Simulation summary

When MoVS2Se2 (space group P3m1, #156) ((0001) plane strained biaxially by -1.2%) is calculated with PBE+D3(BJ) (remark: doubtful: the average over energy may be far from the value at the Fermi level itself, and can even change the other way), the mean density of states in a window of roughly ±0.2 eV centred on EF is 0.299 states/eV per atom and the degree of spin polarisation around EF is -27.38 %.
When MnCoSb2As2 (space group Pm) (+5.4% shear strain between [010] and [001]) is calculated with PBE, the mean density of states in a window of roughly ±0.2 eV centred on EF is 0.445 states/eV per atom, the degree of spin polarisation around EF is -34.41 %, the highest spin magnetic moment among all atomic sites is 2.293 μB, the energy relative to the unstrained structure is 7.405 meV atom⁻¹ and the shear component of the stress tensor is 2.336 GPa.
We ran PBEsol on PtSi (space group Pm-3m) (on the lattice of CoSi) and found that its mean density of states in a window of roughly ±0.2 eV centred on EF is 0.221 states/eV per atom and its mean Fermi speed is 11.81 10⁵ m/s.
We ran PBEsol on SrCo2ZrO6 (strontium cobalt zirconium oxide) (space group P4/mmm, #123) (remark: doubtful) and found that its mean density of states in a window of roughly ±0.2 eV centred on EF is 0.439 states/eV per atom.
We ran revPBE on BiNb2PS4 (space group P-3m1, #164) and found that its mean density of states in a window of roughly ±0.2 eV centred on EF is 0.310 states/eV per atom.
We ran PBEsol on Cd2MoC2 (cadmium molybdenum carbide) (space group Imm2, #44) and found that its mean density of states in a window of roughly ±0.2 eV centred on EF is 0.270 states/eV per atom.
When AuSbTeSe (space group R3m, #160) is calculated with LAK, the mean density of states in a window of roughly ±0.2 eV centred on EF is 0.312 states/eV per atom and the mean Fermi speed is 9.048 10⁵ m/s.
When Pb3GeSi6 (space group R3m) is calculated with PBEsol (remark: doubtful), the mean density of states in a window of roughly ±0.2 eV centred on EF is 0.142 states/eV per atom.
When Pd3Cu3Sn2 intermetallic (space group R-3m, #166) (external pressure of 4 GPa) is calculated with LAK, the mean density of states in a window of roughly ±0.2 eV centred on EF is 0.272 states/eV per atom.
When NbMo3N4 (niobium molybdenum nitride) (space group P2/m, #10) (under uniaxial strain of -1.5% in the [001] direction, other dimensions fixed) is calculated with r²SCAN, the mean density of states in a window of roughly ±0.2 eV centred on EF is 0.455 states/eV per atom, the energy relative to the unstrained structure is 6.042 meV atom⁻¹ and the uniaxial stress (tension positive) is -12.62 GPa.
We ran r²SCAN on ordered Zr0.25Hf0.75N (space group C2/m, #12) (with the lattice vectors of ZrTi3N4) and found that its mean density of states in a window of roughly ±0.2 eV centred on EF is 0.258 states/eV per atom.
We ran PBEsol on PbHCl (space group P63/mmc, #194) (remark: doubtful) and found that its mean density of states in a window of roughly ±0.2 eV centred on EF is 0.093 states/eV per atom.